Computed values

[rev-vdW-DF2] the reaction SiHCl3* → SiCl3* + H* on Ni/Si-terminated NiSi(010) (axes b < a < c) (remark: this method missed its lab check): forward barrier Ea,fwd, referenced to the adsorbed reactant = 0.01 eV, transition-state energy referenced to the vapour-phase reactant = -1.01 eV
[LAK ΔSCF on r2SCAN geometries] amorphous multicomponent oxide with In, Ga and Zn cations in a mole ratio of 2:1:3, Ga atom (neighbours O at 1.86, 1.89, 1.89 and 1.93 Å; H at 1.82 Å; nearest metal Zn at 2.87 Å; 1.82 Å from the defect) at an O vacancy with two H 3.6 and 3.9 Å away (charge +2; as one H on metal and a hydroxyl; the missing O was bonded to 1 In and 3 Zn; the metals nearest to the vacant site are Zn at 1.7 Å, Zn at 2.2 Å, Zn at 2.2 Å, In at 2.5 Å and Zn at 3.0 Å) (remark: not checked against measurements; a learned potential made the glass; without the cell's charged background, about 0.2 eV higher per unit of positive charge): Ga 2p chemical shift in binding energy, referenced to the average of all Ga sites in the defect-free film = -0.07 eV
[HSE06 hybrid DFT] one Cl atom replacing one O atom in amorphous In-Zn oxide (In:Zn atomic ratio 1:5), O site with Zn nearest neighbors at 1.94, 1.94, 2.03 and 2.14 Å before doping, EC − EF = 0, energies referred to ½Cl2 and ½O2 (remark: a learned potential made the glass; not checked against measurements; one site in one model; includes a lasting rearrangement of the glass): E^f (q = +1) = 0.57 eV
[r2SCAN meta-GGA] AlRu in Pm-3m, vacancy-mediated migration of Pd, begun from Pd on an Al site and an Al vacancy, lowest pair configuration with Pd relocated to an Ru site (remark: this method missed its lab check; a structure wasn't relaxed in its final electronic state; a lower, disordered structure isn't counted; an upper bound; the vacancy wasn't relaxed in its final electronic state): extrinsic diffusion activation energy (fixed vacancy concentration) = 2.84 eV